[DFT (PBEsol)] α-cristobalite SiO2(101) with a single-silanol density of 4.9 nm⁻², band of the O-H stretch of weakly hydrogen-bonded OH bonded to Si (one mode per cell) at the reacting site after the step O-MoCl4* + H2S → O-MoCl3(SH)* + HCl (earlier: MoCl5 binds at O-H and loses Cl as HCl), computational cell 1.6 nm² in area (remark: not checked against measurements; the product may have lower forms): IIR per cell (E ⊥ surface) = 21 km/mol
[rev-vdW-DF2] Si(100)-(2×1) surface made up of H–Si–Si–NH2 dimers with all NH2 groups on one side of the row, band of the scissor of NH2 bonded to Si (2 modes per cell) at the reacting site before the step N-H* + Hf(NEtMe)4 → N-Hf(NEtMe)3* + HNEtMe, computational cell 1.2 nm² in area (remark: not checked against measurements): IIR per cell (E ⊥ surface) = 16 km/mol